First-principles data

Compound	Symmetry	Functional	Electron effective mass m* [mₑ]
orthorhombic Cd₂PbTe₃	Imm2	r2SCAN	0.28